First-principles data

1. R3m InGaZnO4 with 11.1% of the In atoms replaced by Re (1.4×10²¹ cm⁻³), ordered uncharged dopants in a crystal with separate gallium and zinc layers, r2SCAN-optimized lattice of the undoped material, spin-orbit effects ignored: r²SCAN (remark: not checked against measurements) Fermi level above the conduction band edge 1.265 eV
2. orthorhombic Pmc2₁ MgZnO2 with Si at 2.6×10²¹ cm⁻³ on 12.5% of Mg sites, ordered alloy, neutral dopants in a periodic supercell, undoped r2SCAN lattice parameters, without SOC: HSE06 on r²SCAN geometries (remark: not checked against measurements) Fermi level above the conduction band edge (undoped host with as many electrons in rigid bands) 2.234 eV, density of states at the Fermi level (undoped host with as many electrons in rigid bands) 5e+21 per eV per cm³
3. Zn2SnO4 (P4122) with Mo on 12.5% of the Zn sites (3.1×10²¹ cm⁻³), periodic array of neutral dopants, site beside 6 O, at the undoped r2SCAN lattice, no spin-orbit coupling: r²SCAN (remark: not checked against measurements) Fermi level above the conduction band edge (undoped host with as many electrons in jellium) 1.935 eV
4. AlSb (F-43m) with Te on 3.12% of the Sb sites (5.4×10²⁰ cm⁻³), periodic array of neutral dopants, at the undoped r2SCAN+rVV10 lattice, no spin-orbit coupling: LAK on r²SCAN geometries (remark: not checked against measurements; the sampled k-points may miss some valleys) Fermi level above the conduction band edge 0.173 eV